Simulation summary

| Crystal | Symmetry | Functional | Lightness in the CIE L*a*b* color space | CIE a* | CIELAB b* | CIELAB chroma |
|---|---|---|---|---|---|---|
| tetragonal La2YPt4Ga3 | P-4m2 | r²SCAN | 75 | 1 | 5 | 5 |
| orthorhombic Sr2Pd4In5 | Fmmm | r²SCAN | 80 | 2 | 9 | 9 |
| tetragonal IrZn2Al | I4/mmm | r²SCAN | 71 | 1 | -4 | 4 |
| CaNi3P2 | C2/m | r²SCAN | 75 | 0.00 | 6 | 6 |
| Ca2IrPd3Si4 | P-4m2 | r²SCAN | 82 | -4 | 10 | 11 |
| orthorhombic CaNiSb | Pnma | r²SCAN | 70 | -8 | 3 | 8 |
| ScZrCu4Ga2 | P-6m2 | r²SCAN | 76 | -4 | -1 | 4 |
| triclinic IrTeSe2 | P1 | r²SCAN | 73 | -1 | 1 | 1 |
| tetragonal BaZnAlGe2 | I-4m2 | r²SCAN | 72 | -1 | -7 | 7 |
| tetragonal TiIrPtZn | I-4m2 | r²SCAN | 78 | 0.00 | 0.00 | 0.00 |
| cubic MgNbRuRh | F-43m | r²SCAN | 78 | -2 | -4 | 5 |
| tetragonal BaMg6Cd2 | P4/mmm | r²SCAN | 88 | 1 | -4 | 4 |
| hexagonal LaIr3B2 | P6/mmm | r²SCAN | 78 | -1 | 9 | 9 |
| Cu3Au2Zn8 | Cmmm | r²SCAN | 92 | -1 | 9 | 9 |
| rhombohedral Ba2Pd6BAs | R-3m | r²SCAN | 75 | 2 | 8 | 8 |
| trigonal LaMg2P2 | P-3m1 | r²SCAN | 56 | -1 | -11 | 11 |